PBE run on ScVGe4 (110) surface (F222, orthorhombic), 8.8 Å film finished: D(E) averaged from about 0.2 eV below to about 0.2 eV above E_F = 0.717 states/eV per atom
PBE run on Hf2CH (R-3m, rhombohedral) finished: D(E) averaged from about 0.2 eV below to about 0.2 eV above E_F = 0.504 states/eV per atom, mean carrier speed at the Fermi energy = 4.247 10⁵ m/s
RPBE run on cubic zirconium(IV) carbide (001) surface, 14.1 Å film finished: D(E) averaged from about 0.2 eV below to about 0.2 eV above E_F = 0.134 states/eV per atom
PBE run on BaHfO2 (11-20) surface (R3m, rhombohedral), 7.3 Å film finished: D(E) averaged from about 0.2 eV below to about 0.2 eV above E_F = 0.681 states/eV per atom
PBE run on HfMg (11-20) surface (P-6m2, hexagonal), 7.6 Å film finished: D(E) averaged from about 0.2 eV below to about 0.2 eV above E_F = 1.063 states/eV per atom
r2SCAN run on ScNbGa2, film, in (110) orientation,, about 8 Å thick, with Ta for the outermost Nb finished: D(E) averaged from about 0.2 eV below to about 0.2 eV above E_F = 0.613 states/eV per atom
PBEsol run on Ta2TiC3 (001) surface (Immm, orthorhombic), 9.4 Å film finished: D(E) averaged from about 0.2 eV below to about 0.2 eV above E_F = 0.336 states/eV per atom
PBE run on CoB (Pnma), (001) surface, 7.8 Å film finished: D(E) averaged from about 0.2 eV below to about 0.2 eV above E_F = 0.711 states/eV per atom